Computed values

Q: What does transition-state theory on r2SCAN+rVV10 give for the etch step (*O)SiCl3 + HCl(g) + H2O(g) → *OH + H2O(g) + SiCl4(g) (HCl breaking the last Si-O back bond, with H2O as the proton's relay; once the site has reacted with 2 HCl) on α-cristobalite SiO2(101) with 4.9 Cl per nm² (1.63 nm² cell) (remark: this method missed its lab check on barriers)?
A: The log10 k (k in s⁻¹, reaction from the adsorbed state, 25 °C) is -16.1, the log10 k (k in s⁻¹, reaction from the adsorbed state, 250 °C) is -4.7 and the log10 k (k in s⁻¹, reaction from the adsorbed state, 600 °C) is 1.3.